Sc2TaNbC4 (P2/m) was studied in r2SCAN meta-GGA, where its single-crystal elastic constant C46 equals 14.2 GPa.

Within r2SCAN meta-GGA, Ba2IrO5 (Pnma, No. 62) is found to have an average QTAIM charge of Ba of 1.61 e, an average QTAIM charge of Ir of 2.23 e and an average QTAIM charge of O of -1.09 e.